| formula | space group | method | mean atomic volume [Å3/atom] |
|---|---|---|---|
| ZrTiCo$_{2}$ | P4$_{2}$/mmc | PET-OMat-S (machine-learned potential) | 15 |
| Ne | Fm$\bar{3}$m | PET-OMat-S+D3(BJ) (machine-learned potential) | 20 |